Calculated properties

Crystal, Symmetry, Method, Sommerfeld constant γ calculated with spin-orbit interaction [mJ/(mol K²)]
AuPb3, "I-42m, #121", "PBEsol with the coupling to phonons, with spin-orbit coupling", 8.71
Ta2Te, "P4/nmm, #129", "PBEsol with the coupling to phonons, with spin-orbit coupling", 9.11
Ta2WOs, "Fm-3m, #225", "PBEsol with the coupling to phonons, with spin-orbit coupling", 3.16
PtAg3, "Pm-3m, #221", "PBEsol with the coupling to phonons, with spin-orbit coupling", 4.09
Nb2Te2S, P21/m, "PBEsol with the coupling to phonons, with spin-orbit coupling", 7.45
LaAuTl2, "I4/mmm, #139", "PBEsol with the coupling to phonons, with spin-orbit coupling", 16.18